First-principles data

crystal; space group; theory; result
La₄Ag₃; I4/mmm; r2SCAN; "mean Bader charge on lanthanum atoms 0.78 e; mean Bader charge on silver atoms -1.03 e"
Ca₃PtCu; Pmmn; r2SCAN; "mean Bader charge on calcium atoms 1.27 e; mean Bader charge on platinum atoms -2.34 e; mean Bader charge on copper atoms -1.48 e"
Y₂Pd₃PtAl₄; P4̄m2; r2SCAN; "mean Bader charge on yttrium atoms 1.79 e; mean Bader charge on palladium atoms -2.50 e; mean Bader charge on platinum atoms -2.42 e; mean Bader charge on aluminum atoms 1.59 e"
Zr6AuTe2; P-62m; r2SCAN; "mean Bader charge on zirconium atoms 0.99 e; mean Bader charge on gold atoms -2.42 e; mean Bader charge on tellurium atoms -1.77 e"
TaW₃Mo₈; Cmmm; r2SCAN; "mean Bader charge on tantalum atoms 0.62 e; mean Bader charge on tungsten atoms -0.10 e; mean Bader charge on molybdenum atoms -0.04 e"
Sr₂Pd₃AuSi₄; P4̄m2; r2SCAN; "mean Bader charge on strontium atoms 1.39 e; mean Bader charge on palladium atoms -0.71 e; mean Bader charge on gold atoms -0.96 e; mean Bader charge on silicon atoms 0.08 e"
Zn(VO)₂(PO₄)₂; Fdd2; r2SCAN+U; "mean Bader charge on zinc atoms 1.47 e; mean Bader charge on vanadium atoms 2.23 e; mean Bader charge on phosphorus atoms 3.88 e; mean Bader charge on oxygen atoms -1.37 e"
CeAuGe; P6₃/mmc; r2SCAN; "mean Bader charge on cerium atoms 1.64 e; mean Bader charge on gold atoms -1.05 e; mean Bader charge on germanium atoms -0.59 e"
La₃Al; Pmmn; r2SCAN; "mean Bader charge on lanthanum atoms 0.51 e; mean Bader charge on aluminum atoms -1.52 e"
Bi₂WO₆; Cmc2₁; r2SCAN; "mean Bader charge on bismuth atoms 2.00 e; mean Bader charge on tungsten atoms 3.10 e; mean Bader charge on oxygen atoms -1.18 e"
SrPdCuGa; R3m; r2SCAN; "mean Bader charge on strontium atoms 1.38 e; mean Bader charge on palladium atoms -1.03 e; mean Bader charge on copper atoms -0.36 e; mean Bader charge on gallium atoms 0.01 e"
Sc₄Ir₂PtZn; R3̄m; r2SCAN; "mean Bader charge on scandium atoms 1.62 e; mean Bader charge on iridium atoms -2.08 e; mean Bader charge on platinum atoms -1.72 e; mean Bader charge on zinc atoms -0.58 e"
Ca3Y4Se8; C2/m; r2SCAN+rVV10; "mean Bader charge on calcium atoms 1.45 e; mean Bader charge on yttrium atoms 1.85 e; mean Bader charge on selenium atoms -1.47 e"
AgCu₂TaSe₄; P4̄2m; r2SCAN+rVV10; "mean Bader charge on silver atoms 0.25 e; mean Bader charge on copper atoms 0.34 e; mean Bader charge on tantalum atoms 1.69 e; mean Bader charge on selenium atoms -0.66 e"
FrYbCuS₃; Cmcm; r2SCAN+rVV10; "mean Bader charge on francium atoms 0.83 e; mean Bader charge on ytterbium atoms 1.81 e; mean Bader charge on copper atoms 0.60 e; mean Bader charge on sulfur atoms -1.08 e"
C₂H₁₂N₆O₈S₂Zn; I4̄2d; r2SCAN+rVV10; "mean Bader charge on zinc atoms 1.41 e; mean Bader charge on carbon atoms 1.87 e; mean Bader charge on oxygen atoms -1.41 e; mean Bader charge on nitrogen atoms -1.31 e; mean Bader charge on hydrogen atoms 0.49 e; mean Bader charge on sulfur atoms 4.06 e"
Pd8Sn2S; Immm; r2SCAN; "mean Bader charge on palladium atoms -0.16 e; mean Bader charge on tin atoms 0.83 e; mean Bader charge on sulfur atoms -0.38 e"
Mg₁₄MnAl; P6̄m2; r2SCAN; "mean Bader charge on magnesium atoms 0.62 e; mean Bader charge on manganese atoms -3.93 e; mean Bader charge on aluminum atoms -3.23 e"
KPN2; I-42d; r2SCAN; "mean Bader charge on potassium atoms 0.81 e; mean Bader charge on phosphorus atoms 3.65 e; mean Bader charge on nitrogen atoms -2.23 e"
NiPt₆Si₂; C2/m; r2SCAN; "mean Bader charge on nickel atoms 0.25 e; mean Bader charge on platinum atoms -0.54 e; mean Bader charge on silicon atoms 1.50 e"
La₂Pd₄AlSi₃; P4̄m2; r2SCAN; "mean Bader charge on lanthanum atoms 1.59 e; mean Bader charge on palladium atoms -1.24 e; mean Bader charge on aluminum atoms 1.56 e; mean Bader charge on silicon atoms 0.07 e"
TlAgCd₂Cl₈; P2/m; r2SCAN+rVV10; "mean Bader charge on thallium atoms 1.40 e; mean Bader charge on silver atoms 0.65 e; mean Bader charge on cadmium atoms 1.23 e; mean Bader charge on chlorine atoms -0.56 e"
Cs3NaPu2I9; C2/m; r2SCAN+U; "mean Bader charge on cesium atoms 0.88 e; mean Bader charge on sodium atoms 0.87 e; mean Bader charge on plutonium atoms 1.62 e; mean Bader charge on iodine atoms -0.75 e"
Sr3Pt4In2; C2/m; r2SCAN; "mean Bader charge on strontium atoms 1.39 e; mean Bader charge on platinum atoms -1.20 e; mean Bader charge on indium atoms 0.31 e"